| Formula | Space group | Theory | Formation energy [eV/atom] | experiment |
|---|---|---|---|---|
| Al₂SiO₅ | P4₂/mnm, no. 136 | DFT (r2SCAN) | -2.98 | Al2SiO5 (sillimanite, Pnma): formation enthalpy = -2585.8 kJ/mol (298.15 K) |